{"formula": "Sc2InAlN4", "sg": "R-3m", "case": "+2.4% biaxial strain in the (0001) plane", "xc": "PBEsol", "lattice parameter a [angstrom]": 3.220, "c [angstrom]": 30.01, "calculated density [g/cm^3]": 5.319, "average distance from each atom to its closest neighbor [angstrom]": 2.219, "shortest N–X distance (X in the first shell) [angstrom]": 2.169, "first-shell N bond distance (max.) [angstrom]": 2.310}
{"formula": "Ba3ZrTi2O9", "sg": "P4mm", "case": "+1% uniaxial strain along [001]", "xc": "r2SCAN", "lattice parameter a [angstrom]": 4.070, "c [angstrom]": 12.31, "calculated density [g/cm^3]": 6.048, "average distance from each atom to its closest neighbor [angstrom]": 2.155}
{"formula": "SnSi7", "sg": "Pmm2", "case": "at 2 GPa", "xc": "PBEsol", "lattice parameter a [angstrom]": 3.904, "b lattice parameter [angstrom]": 7.820, "c [angstrom]": 5.518, "calculated density [g/cm^3]": 3.108, "average distance from each atom to its closest neighbor [angstrom]": 2.360, "average nearest-neighbor distance at the 4-coordinate Sn site [angstrom]": 2.532}
{"formula": "La2TiFeO6", "sg": "P4/mmm", "xc": "PBEsol", "lattice parameter a [angstrom]": 3.871, "c [angstrom]": 7.619, "calculated density [g/cm^3]": 6.946, "average distance from each atom to its closest neighbor [angstrom]": 2.059}